Simulation summary

Q: What does DFT-r2SCAN give for Zn$_{2}$CuNi (No. 123)?
A: The bare conduction-electron plasma energy E$_{p}$ is 7.44 eV, the smallest eigenvalue of the unscreened plasma frequency tensor is 7.16 eV, the lowest plasmon energy is 13.07 eV, the total solar absorptance of an opaque surface is 32 %, the fraction of daylight transmitted by a 10-nm-thick film is 29 % and the spectral width of the hyperbolic regime is 0.00 eV.